{"compound": "a-In–Ga–Zn–O with cation ratio In:Ga:Zn = 2:3:1", "system": "Zn atom (bonded to 4 O; 3.46 Å from the defect) at an O vacancy (charge 0; the missing O was bonded to 1 In and 2 Ga; nearest metals In at 1.3 Å, Ga at 1.8 Å, Ga at 2.4 Å, In at 3.3 Å and Zn at 3.5 Å)", "method": "HSE06 on r2SCAN geometries", "remark": "such values missed their lab check; a learned potential made the glass", "C_Q (e²qQ/h) of ⁶⁷Zn [MHz]": -20.4}
{"compound": "GaInO4Zn", "space_group": "R3m, rhombohedral", "system": "Ca incorporated on the In sublattice, ordered host, defect in charge state -1", "method": "r2SCAN + T-matrix", "remark": "not checked against measurements; the defect's scattering is probably a little low; a charged defect's resonance can depend on the cell's size; the real, disordered material conducts heat much less well", "f_res,min from the phonon scattering phase shifts, sharp or broad resonance [THz]": 3.0}
{"compound": "hexagonal La2O3", "system": "O self-interstitial, spin-polarized, total moment 0 μB at charge state +2 and 1 μB at charge state +1, not the lowest-energy structure but a metastable one at charge state +1", "method": "DD-r2SCAN", "remark": "one charge is never the lowest (negative U); one vibration describes it poorly; from an extrapolated curve; such barriers missed their lab check, and real ones can be far lower", "activation barrier for capture of an electron at charge +2, Marcus model [eV]": 0.07}
{"compound": "monoclinic HfO2", "space_group": "P21/c", "system": "Ca on Hf's site next to Zr on Hf's site, charge -1, spin 1/2, about C1 symmetry, nucleus: Hf with 7 O at 2.03 to 2.27 Å, 3.99 Å from the atom with the most spin", "method": "DD-PBE0 on HSE06 geometries", "remark": "this charge is never the stable one; the isotropic part lacks core polarization", "Hf-177 isotropic HFCC [MHz]": 8.25, "¹⁷⁷Hf anisotropic hyperfine parameter b (A∥ = a + 2b) [MHz]": 3.48}